A Ga atom (bonded to 4 O at 1.82 to 1.88 Å) (the lower in coupling of 2 such) in amorphous InGaZnO4 of low density (5.24 g/cm³) (defect-free, quenched sample 3) was studied in DFT (r2SCAN) (remark: such values missed their lab check; a learned potential made the glass), where its ⁷¹Ga NMR quadrupolar coupling parameter C_Q equals 14.3 MHz and its EFG asymmetry parameter η equals 0.48.